Simulation summary

Task: estimate the HSE result for Na at the Al position in sapphire (aluminium oxide).
Answer: nearest-neighbor Na-O distance (charge state 0) 1.94 Å, off-centre displacement of the Na atom at charge 0 0.32 Å, nearest-neighbor Na-O distance (charge state -1) 2.03 Å, off-centre displacement of the Na atom at charge -1 0.18 Å, nearest-neighbor Na-O distance (charge state -2) 2.03 Å and off-centre displacement of the Na atom at charge -2 0.15 Å

Q: What does LDA on r²SCAN+rVV10 geometries give for a free-standing (010) film of 10 cation layers cut from β (C2/m) Ga2O3 (indexed on a 12.2 × 3.0 × 5.8 Å cell, with 4 H2O taken up on each face per 69 Å² cell) (remark: not checked against measurements)?
A: The energy relative to the bulk β (C2/m) phase and free H2O at 0 K is -42.6 meV per cation.

Q: What does LAK on r²SCAN geometries give for a Ga atom (bonded to 4 O; 3.09 Å from the defect) at interstitial H (charge -1; as H on metal; nearest metals Ga at 1.5 Å, Ga at 2.8 Å, Zn at 3.0 Å, Ga at 3.1 Å and Zn at 3.7 Å) in InGaZnO4 in a low-density amorphous state at 5.24 g/cm³ (remark: such values missed their lab check; a learned potential made the glass; usually not the lowest form at this charge)?
A: The NQCC C_Q for Ga-71 is -14.0 MHz.

Q: What does r²SCAN give for Sc on Al's site at the antiphase boundary on (112) in RuAl [Pm-3m] (with a shift of 1/2[11-1], after sliding sideways from the ideal structure) (remark: not checked against measurements)?
A: The segregation energy at the site closest to the fault plane (negative = bound) is -0.272 eV.

Q: What does GGA-PBEsol give for polar orthorhombic Hf0.5Zr0.5O2 with Te substituting for 6.25% of the cations (unstressed, a single quasi-random Hf15Zr15Te2O64 supercell, uniform P reversal in which polar and spacer layers trade places) (remark: the same calculation in r2SCAN+rVV10 missed its lab check; another path to the same state is lower; real films switch at far lower fields)?
A: The forward-switching intrinsic Ec, from the steepest gradient of the energy–polarization path is 16.1 MV/cm and the homogeneous-switching coercive field from the path's steepest slope, backward is 14.9 MV/cm.

Task: estimate the RPBE//rev-vdW-DF2 result for the surface reaction Ru(CO)2_ads → Ru(CO)_ads + CO_ads over Ru(10-15) (remark: the top lies below the separated reactants or products).
Answer: intrinsic activation energy of the surface step, from the adsorbed reactant 0.01 eV

Q: What does r²SCAN+rVV10 give for H2O adsorbed on bare diamond(100), with symmetric dimers (2×1) (coverage 0.99 per nm², reacted: split into OH (on C) and H (on C), 1 O-H bond opened) (remark: this method missed its lab check; other products may be lower)?
A: The reactive adsorption energy from the gas (negative if exothermic) is -3.32 eV.

Task: estimate the r²SCAN+rVV10 result for polar orthorhombic ZrO2 with Ge substituting for 9.38% of the cations (unstressed, a single quasi-random Zr29Ge3O64 supercell, uniform P reversal in which polar and spacer layers trade places) (remark: the polar phase is strongly distorted).
Answer: transition-state cell volume normalised by the number of cation sites 33.78 Å^3 and theoretical band gap (at the transition state) 4.56 eV

Task: estimate the HSE result for In on Si's site in 4H-SiC [P63mc] (4H polytype, charge 0, spin 1/2, on the hexagonal site of Si, about C1 symmetry, nucleus: C with 3 Si at 1.85 to 1.86 Å and 1 In at 2.18 Å, with the most spin).
Answer: A(¹³C) principal value (smallest in magnitude) -2.20 MHz, ¹³C hyperfine principal value A2 (intermediate in magnitude) -2.41 MHz, largest-magnitude principal component of the carbon-13 HFC tensor 88.9 MHz and core spin-polarisation contribution to the ¹³C Fermi contact term -35.4 MHz

Task: estimate the transition-state theory with Eckart tunneling on r²SCAN-D4//ωB97X-D3(BJ) result for the gas-phase silylation WH2Cp2 + Si2H6 → WH(SiH3)Cp2 + SiH4 (remark: not checked against measurements; a lower saddle may exist).
Answer: log₁₀ of the rate coefficient in cm³ molecule⁻¹ s⁻¹ at 100 °C in the high-pressure limit -38.4, log₁₀ of the rate coefficient in cm³ molecule⁻¹ s⁻¹ at 200 °C in the high-pressure limit -33.3, log₁₀ of the rate coefficient in cm³ molecule⁻¹ s⁻¹ at 300 °C in the high-pressure limit -30.0 and log₁₀ of the rate coefficient in cm³ molecule⁻¹ s⁻¹ at 400 °C in the high-pressure limit -27.6

Q: What does GGA-PBEsol give for the polar Pca2₁ phase of ZrO2 doped with N on 3.12% of anion sites and compensated by vacancies on 1.56% of O sites (no applied stress or strain, modeled with a Zr32O61N2 cell) (remark: not checked against measurements)?
A: The theoretical band gap (counting any defect levels) is 3.30 eV.

Task: estimate the r²SCAN-D4//ωB97X-D3(BJ) result for the gas-phase electron-impact dissociative ionization e + Sn(NH2)3 → Sn(NH2)2⁺ + NH2 + 2e (remark: not checked against measurements).
Answer: thermochemical threshold at 0 K 9.58 eV

Q: What does transition-state theory on ωB97M-V//r²SCAN+rVV10 give for methoxo(methyl)bis(methylcyclopentadienyl)hafnium adsorbed on a full inhibitor layer of (dimethylamino)trimethylsilane (bound by SiMe3(NMe2) + H* → SiC3H9* + C2H7N; 2.5 per nm²) on amorphous HfO2 with 6.7 OH per nm² (1.19 nm² cell) (remark: not checked against measurements; one patch of a glass that a learned potential made; with estimated vibrations)?
A: The activation energy for molecular desorption from the Arrhenius equation at 250 °C is 0.91 eV, the log10 of the molecular desorption rate constant in s⁻¹ at 150 °C is 7.9, the log10 of the molecular desorption rate constant in s⁻¹ at 250 °C is 10.0 and the log10 of the molecular desorption rate constant in s⁻¹ at 350 °C is 11.4.

Q: What does r²SCAN give for Cl at the O position next to an O vacancy in rutile stannic oxide (in the most stable geometry along its diffusion pathway) (remark: a rival form or path lies close; not checked against measurements)?
A: The lowest principal value of the elastic dipole tensor for q = +3, EF = E_VBM (positive = expansive) is 9.0 eV, the P2 (principal elastic dipole components ordered P1 ≤ P2 ≤ P3, positive = expansive), q = +3, EF = E_VBM is 16.6 eV and the highest principal component of the elastic dipole tensor, P_max (charge state +3, Fermi level at the valence band maximum, positive for expansion of the host) is 22.0 eV.

Q: What does r²SCAN give for an O atom (bonded to 4 In at 2.12 to 2.39 Å) in amorphous In-Ga oxide (In:Ga = 3:1) (defect-free, quenched sample 2) (remark: such values missed their lab check; a learned potential made the glass)?
A: The ¹⁷O quadrupole coupling C_Q (eQV_zz/h) is 3.25 MHz and the quadrupolar asymmetry parameter ηQ is 0.60.

Q: What does r²SCAN + T-matrix and Boltzmann transport give for Be at the In position in bixbyite indium sesquioxide [Ia-3, #206] (Be displaced from the C2 In site on relaxation, q = -1, without phonon-carrier scattering) (remark: this method missed its lab check on dopants that give free carriers; the defect's scattering is probably a little low)?
A: The critical defect density nc for a 10% loss of lattice thermal conductivity (LTC) at 300 K is 5.5e+19 per cm³.

Task: estimate the PBEsol + non-self-consistent spin-orbit coupling on rescaled r²SCAN geometries result for a freestanding 0.8-nm-thick (0001)-oriented thin film of MoP (molybdenum phosphide) [P-6m2, #187] (5 atomic layers, P-terminated on both sides, T = 300 K, transport along [11-20]) (remark: not checked against measurements).
Answer: Sharvin conductance per width GSh/W at a Fermi-level offset of -0.2 eV 10.4 G₀/nm, Sharvin conductance per width GSh/W at a Fermi-level offset of -0.1 eV 10.1 G₀/nm, Sharvin conductance per width GSh/W at a Fermi-level offset of +0.1 eV 5.72 G₀/nm and Sharvin conductance per width GSh/W at a Fermi-level offset of +0.2 eV 3.71 G₀/nm

Task: estimate the r²SCAN-D4/SMD//B3LYP-D4 with 12 explicit outer waters result for the aqueous equilibrium [Bi(H2O)8]³⁺ ⇌ [Bi(OH)(H2O)5]²⁺ + 2 H2O + H⁺ (remark: the same calculation in ωB97M-V/SMD missed its lab check; the method's mean absolute error on like measurements is 2.6 log units).
Answer: pKa (25 °C) 1.6

Q: What does ωB97M-V//ωB97X-D3(BJ) give for the reactant-side complex (gas-phase protolysis, InF3 + HCl → InClF2 + HF) (2S+1 = 1) (remark: not checked against measurements)?
A: The relative enthalpy ΔH at 298 K (isolated reactants taken as zero) is -48.8 kJ/mol.

Task: estimate the r²SCAN result for Te at the O position in alpha-quartz silicon dioxide (total magnetic moment 1 μB for q = +1 and 0 μB for q = 0) (remark: such values missed their lab check).
Answer: full width at half maximum of the emission band at 0 K for electron capture at charge +1 0.58 eV and emission bandwidth at 0 K for hole capture by a center of charge 0 0.57 eV

Task: estimate the RPBE//rev-vdW-DF2 result for CH3CCH2* → CH3CCH* + H* on Mo(110) (remark: no saddle, as the path falls straight to the products; the top lies below the separated reactants or products).
Answer: barrier along the proposed path, relative to the adsorbed reactant -0.08 eV

Task: estimate the PBEsol on r²SCAN geometries result for Ag at the Ta position in Ta2N (ditantalum nitride) [P-31m, #162] (chemical-potential range limited by precipitation of the pure elements or by vacancies forming spontaneously, without other compounds as competing phases) (remark: not checked against measurements).
Answer: defect formation energy of dissolved Ag, Ta-rich chemical potentials, bulk Ag reference 3.35 eV and defect formation energy of dissolved Ag, N-rich chemical potentials, bulk Ag reference 1.76 eV

Task: estimate the transition-state theory on rev-vdW-DF2//r²SCAN+rVV10 result for the reaction BuSH → SBu* + H* (by S-H scission; BuSH = butanethiol) on Co(0001) precovered with one monolayer of H in threefold fcc hollows (cell footprint 0.84 nm², gas pressure set to 10 Pa) (remark: this method missed its lab check on sticking probabilities; assumes that the H is carried off).
Answer: log₁₀ of the net reaction rate per surface site (s⁻¹) at 150 °C, side reactions ignored -5.2, log₁₀ of the net reaction rate per surface site (s⁻¹) at 250 °C, side reactions ignored -4.4, log₁₀ of the net reaction rate per surface site (s⁻¹) at 350 °C, side reactions ignored -3.9 and log₁₀ of the net reaction rate per surface site (s⁻¹) at 450 °C, side reactions ignored -3.4

Task: estimate the r²SCAN on r²SCAN+rVV10 geometries result for the reaction Si-Si + H2O → Si-OH + H-Si of one molecule with one Si-Si bond in a-SiOₓ (x = 1.5, Si44O66 model) (lowest among the bonds of this kind examined) (remark: barely checked against measurements; the glass is a bond-switching model; probably about 0.2 eV too low, to judge by coupled cluster on molecules).
Answer: barrier height ΔE‡ relative to the infinitely separated molecule and glass 1.18 eV

Q: What does rev-vdW-DF2//r²SCAN+rVV10 give for the reaction H2 → H* + H* on Cu2O(100) model of the Cu native oxide, with 5.6 bridging OH sites per nm² (A = 1.43 nm² per cell) (remark: not checked against measurements)?
A: The energy of the adsorbed products relative to the separated reactants is 0.05 eV.

Task: estimate the r²SCAN+rVV10 result for the etch step PF3(g) → F (on 2 Zn) + PF2 (on 1 O and 1 Zn) (PF3 breaking its P-F bond) on bare wurtzite ZnO(10-10) (1.34 nm² cell) (remark: the saddle covers only a later part of the step).
Answer: theoretical E_gap (thin slab, incl. surface states, TS) 1.28 eV

Task: estimate the r²SCAN+rVV10 result for a C atom (bonded to 2 H, N and C; one of 2 alike) of intact adsorbed HNEt2 on bare NiAl(110) surface (θ = 1.08 nm⁻²).
Answer: minimum C–H bond length 1.09 Å, length of the longest carbon–hydrogen bond 1.10 Å, interatomic distance between bonded C and N atoms 1.48 Å, C-C bond distance 1.52 Å and z coordinate relative to the highest non-hydrogen atom of the slab without adsorbate 3.0 Å

Task: estimate the scalar-relativistic r²SCAN result for the Mg–Y pair (neutral atoms, isolated) (lowest electronic state found, positive when Y carries the partial positive charge).
Answer: dipole moment at R = 0.5 Å 4.04 D, dipole moment at R = 0.6 Å 2.38 D, dipole moment at R = 0.7 Å 3.67 D, dipole moment at R = 0.8 Å 3.57 D, dipole moment at R = 0.9 Å 3.31 D and dipole moment at R = 1 Å 4.14 D

Q: What does RPBE//rev-vdW-DF2 give for the reaction RhH(CO)2* → Rh(CO)2* + H* on Rh(111) (remark: this method puts whole depositions too far uphill)?
A: The reaction energy at infinite separation of the adsorbed species is -0.12 eV.

Task: estimate the RPBE//PBE0-D3(BJ) result for the gas-phase reaction CH3CH(CH3)NCH2 → CH3CHCH3 + CH2N (remark: not checked against measurements).
Answer: reaction enthalpy at 298 K 255.1 kJ/mol

Task: estimate the CCSD(T)//PBE0-D3(BJ) result for the gas-phase reaction BCl → B + Cl (remark: not checked against measurements).
Answer: bond dissociation enthalpy (BDE) at 298 K 500.6 kJ/mol

Task: estimate the RPBE on rescaled r²SCAN geometries result for a free-standing 0.49 nm diameter [111] nanowire of Nb [Im-3m] (3 atoms per repeat) (remark: functionals differ widely on its moments).
Answer: max. site magnetic moment 0.00 μB